DFT results

formula; space group; theory; ε∞ (r2SCAN)
Ag4ZrS4; I-42m; r²SCAN, on the structure from HSEsol; 6.38
ScCu3S3; P-31m, trigonal; r²SCAN, on the structure from HSE06; 10.39
BeNaAs; P63/mmc, hexagonal; r²SCAN, on the structure from HSEsol; 7.07
ZnCu2B2S5; P1, triclinic; r²SCAN, on the structure from HSE06; 7.31